DFT results

crystal; symmetry; case; method; remark; formation energy [eV]
ordered Ge0.2Si0.8; Cm, no. 8; neutral Ge vacancy defect (v(Ge)) (site 2 of 2), 30-atom cell, Si-rich growth conditions; AM05; doubtful: it includes the strain energy of another functional's geometry; 3.61
MoTaS3Se; P3m1, no. 156; neutral S vacancy defect (v(S)) (site 2 of 3), 24-atom host supercell, chemical potentials taken from the elemental phases; r²SCAN; doubtful: it includes the strain energy of another functional's geometry; 3.21
aluminum nitride; I4/mmm, no. 139; neutral N self-interstitial (N(i)), -2% biaxial (001) strain, 32-atom supercell, N-rich conditions; LDA; doubtful: it includes the strain energy of another functional's geometry; 4.83
ZrHf3C2N2; Pmm2, no. 25; neutral Hf vacancy defect (v(Hf)) (site 2 of 3), 32-atom host supercell, chemical potentials taken from the elemental phases; vdW-DF-cx; doubtful: it includes the strain energy of another functional's geometry; 5.57
lithium hydroxide; P4/nmm, no. 129; neutral Li vacancy defect (v(Li)), 48-atom host supercell, chemical potentials taken from the elemental phases; PBEsol+D3(BJ); doubtful: it includes the strain energy of another functional's geometry; 5.19
cubic Laves phase Al2Ca; -; neutral Al vacancy defect (v(Al)), 24-atom cell, Al-rich growth conditions; r²SCAN; -; 1.48
TaSiAs; P4/nmm, no. 129; neutral Si vacancy defect (v(Si)), 24-atom host supercell, chemical potentials taken from the elemental phases; GGA-PBEsol; -; 2.29
ordered CoGe0.25Si0.75; R3, no. 146; neutral Co vacancy defect (v(Co)) (next to 6 Co, 1 Ge and 6 Si), 32-atom host supercell, chemical potentials taken from the elemental phases; GGA-PBE; -; 1.38
rock-salt hafnium nitride; Fm-3m, no. 225; neutral C in an interstitial position (C(i)), 32-atom cell, N-rich growth conditions; r2SCAN+SOC; doubtful: it includes the strain energy of another functional's geometry; 4.01
GaAlCu2S4; P-3m1, no. 164; neutral F in an interstitial position (F(i)), 32-atom host supercell, chemical potentials taken from the elemental phases; SevenNet-0 (machine-learned potential); -; -2.52
PdPt7GeSi7; Pm, no. 6; neutral Si vacancy defect (v(Si)) (site 4 of 5), 32-atom host supercell, chemical potentials taken from the elemental phases; SCAN; doubtful: it includes the strain energy of another functional's geometry; 1.09
ordered W0.5Mo0.5Te2; P-3m1, no. 164; neutral W on the Te site (W(Te)) (site 2 of 4), 36-atom host supercell, chemical potentials taken from the elemental phases; LDA; doubtful: it includes the strain energy of another functional's geometry; 4.72
cobalt disulfide; Pa-3, no. 205; neutral Co vacancy defect (v(Co)), 24-atom cell, Co-rich growth conditions; GGA-PBEsol; -; 1.31
InGa5N6; P3m1, no. 156; neutral N vacancy defect (v(N)) (site 5 of 6), 48-atom host supercell, chemical potentials taken from the elemental phases; PET-OMat-S (machine-learned potential); -; 2.67
Cu2As; P4/nmm, no. 129; neutral As vacancy defect (v(As)), 24-atom cell, Cu-rich growth conditions; PET-OMat-S (machine-learned potential); -; 1.29
spinel CdIn2O4; Fd-3m; neutral Cd vacancy, 28-atom cell, from the pure elements; RPBE; doubtful: it includes the strain energy of another functional's geometry; 5.14